DFT results

Task: estimate the r2SCAN result for intermetallic SrCuGaAl [R3m, rhombohedral].
Answer: density of electronic states at ε_F 0.38 per eV per atom

Task: estimate the r2SCAN result for intermetallic V4Rh3Pt2 [C2/m, monoclinic].
Answer: 3d orbital population per V atom (occupied states) 3.8, barycentre of the filled part of the V 3d band referenced to the Fermi energy -2.04 eV, 4d orbital population per Rh atom (occupied states) 8.3, barycentre of the filled part of the Rh 4d band referenced to the Fermi energy -3.08 eV, 5d orbital population per Pt atom (occupied states) 8.8 and barycentre of the filled part of the Pt 5d band referenced to the Fermi energy -4.29 eV